| compound | space group | method | remark | E$_f$ [eV/atom] |
|---|---|---|---|---|
| MgNaSb | F$\bar{4}$3m, No. 216 | DFT (PBEsol) | - | -0.44 |
| In3GaSb4 | P-4m2 | DFT (r2SCAN) | - | -0.23 |
| MgSc3Ru2 | P4/mmm | SCAN | - | -0.52 |
| Al$_6$CaZn | P4/mmm, No. 123 | MACE-MPA-0 (machine-learned potential) | - | -0.11 |
| CsO$_8$RbSe$_2$Sr | R3m, No. 160 | DFT (r2SCAN) | - | -1.69 |
| Ti2Pt2InSb | I-42d | hybrid DFT (HSE06) | - | -0.94 |
| PdPtAg10 | C2/m | MACE-MPA-0 (machine-learned potential) | - | -0.02 |
| TaMoSi2P2 | P4mm | DFT (r2SCAN) | - | -0.50 |
| AlCs$_2$F$_6$Rb | Fm$\bar{3}$m, No. 225 | DFT (r2SCAN) | - | -3.44 |
| AuCuIn$_4$ | I422, No. 97 | DFT-LDA | doubtful: it includes the strain energy of another functional's geometry | -0.09 |
| As$_2$S$_4$Sr | P1, No. 1 | r²SCAN+D3(BJ)-ATM | doubtful: it includes the strain energy of another functional's geometry | -0.86 |
| Ga$_8$NP$_7$ | P$\bar{4}$m2, No. 115 | DFT (r2SCAN) | - | -0.47 |
| Ti3VC3N | Amm2 | WC | doubtful: it includes the strain energy of another functional's geometry | -1.19 |
| NbRu$_2$Ti | Fm$\bar{3}$m, No. 225 | SCAN | doubtful: it includes the strain energy of another functional's geometry | -0.61 |
| Mg$_4$PbPt$_2$SnSr$_2$ | Amm2, No. 38 | DFT (PBEsol) | - | -0.55 |
| NbPt$_3$ | Pm$\bar{3}$m, No. 221 | DFT-LDA | - | -0.54 |